DFT-PBEsol gives Zr3Al3C5 (P63/mmc) a formation energy of -0.61 eV/atom.
r²SCAN+D3(BJ) gives Sn2CS2 (I4/mmm) a formation energy of 0.48 eV/atom.
DFT-PBE gives InAl₂P₂As (P3m1) a formation energy of -0.45 eV/atom.
PET-MAD-S 1.6 (machine-learned potential) predicts that RuCu₂Al₆ (Cmcm) has a formation energy of -0.25 eV/atom.
DFT (LDA) gives BaTiS₃ (R3m) a formation energy of -1.83 eV/atom.
DFT-PBEsol gives Hf₂Zr₂VN₅ (R3̄m) a formation energy of -1.78 eV/atom.
DFT-PBE predicts that shandite-type Rh₃Pb₂S₂ (remark: doubtful: it includes the strain energy of another functional's geometry) has a formation energy of -0.35 eV/atom.
rev-vdW-DF2 predicts that NbMoS₄ (Cm) has a formation energy of -1.14 eV/atom.
r²SCAN+rVV10 predicts that NbW₃Se₅Te₃ (Cm) (remark: doubtful: it includes the strain energy of another functional's geometry) has a formation energy of -0.47 eV/atom.
revTPSS predicts that TiRuO₃ (R3c) (remark: doubtful: it includes the strain energy of another functional's geometry) has a formation energy of -1.98 eV/atom.
DFT-PBEsol predicts that ordered Al₁.₅Ga₀.₅O₃ (R3) has a formation energy of -2.81 eV/atom.
DFT (LDA) gives ScFeTe₃ (Pm3̄m) (remark: doubtful) a formation energy of 0.10 eV/atom.